Computed values

Calculations on hexagonal Sc<sub>7</sub>Ti in P-6m2 with DFT-LDA yield a volume of 22 Å³/atom. Calculations on orthorhombic Ga<sub>2</sub>B<sub>3</sub>P<sub>5</sub> in Imm2 with GGA-PBEsol (remark: without LO-TO splitting) yield a top optical phonon of 729 cm-1. Calculations on tetragonal Nb<sub>2</sub>TiNi in P4mm with WC (remark: doubtful) yield a mean Fermi velocity of 1.918 10⁵ m/s. Calculations on orthorhombic Li<sub>3</sub>Ti<sub>3</sub>Ir<sub>3</sub>SnSi<sub>2</sub> in Imm2 with r2SCAN+D3(BJ)-ATM yield an energy of formation of -0.9 eV/atom.